Ge<sub>3</sub>C (space group P3m1) / DFT (LDA) / energy of formation 0.6 eV/atom
Ni<sub>4</sub>GeSi<sub>3</sub> (space group Pm), under biaxial strain of +3% in the (001) plane / DFT (PBE) / volume 13 Å³/atom
Ru<sub>2</sub>LaGe<sub>2</sub> (space group I4/mmm), under biaxial strain of -1% in the (110) plane / DFT (PBEsol) / density of states within about 0.2 eV of the Fermi level 0.459 states/eV per atom / energy relative to the unstrained cell 3.068 meV/atom / mean in-plane stress, positive in tension -2.716 GPa
Al3PAs2 (space group Imm2), -1.5% uniaxial strain along [010], other dimensions held / DFT (PBEsol) / static permittivity 11
Ga2Al2P3As (space group Amm2), +2.4% uniaxial strain along [010], other dimensions held / PBEsol+D3 / energy relative to the unstrained cell 5.584 meV/atom / uniaxial stress, positive in tension 3.569 GPa
Ni<sub>8</sub>CoMn<sub>3</sub> (space group P4/mmm) / MEAM (force field) / elastic constant C44 92.22 GPa
Pt<sub>3</sub>Co<sub>3</sub>Fe<sub>2</sub> (space group P4mm), +1% [100] uniaxial strain / DFT (r2SCAN) / density of states within about 0.2 eV of the Fermi level 0.589 states/eV per atom / spin polarisation near the Fermi level -50.35 % / largest spin moment on one atom 3.191 μB
HgPtSeTe (space group P4/mmm) / PET-OMAD-S (machine-learned potential) / elastic constant C44 12.18 GPa / Poisson's ratio (Hill average) 0.386
HgRuP2 (space group R3m) / DFT (PBE) / volume 21 Å³/atom
spinel Rh<sub>2</sub>MgO<sub>4</sub> / DFT (PBEsol) / mean electron mass 0.58 m_e
InCuO<sub>2</sub> (space group P-6m2) / PW91 / energy of formation -0.9 eV/atom
GeMn<sub>2</sub>O<sub>4</sub> (space group Fd-3m) / DFT (PBE) (remark: not the ground state) / volume 11 Å³/atom
ScYN<sub>2</sub> (space group P4/mmm) / PET-MAD-S 1.6 (machine-learned potential) / volume 13 Å³/atom
LuYSi<sub>2</sub>O<sub>7</sub> (space group C2), +1.6% [001] uniaxial strain, lateral dimensions fixed / HSE06@PBE / calculated band gap 6.6 eV
CrNiTe2 (space group P-3m1), +3% uniaxial strain along [11-20] / DFT (PBEsol) / density of states within about 0.2 eV of the Fermi level 0.682 states/eV per atom / mean Fermi velocity 3.842 10⁵ m/s / spin polarisation near the Fermi level 30.24 % / largest spin moment on one atom 2.842 μB / energy relative to the unstrained cell 4.282 meV/atom / uniaxial stress, positive in tension 2.370 GPa
Mg<sub>2</sub>SbCl (space group R3m) / DFT (PBEsol) / energy of formation -0.7 eV/atom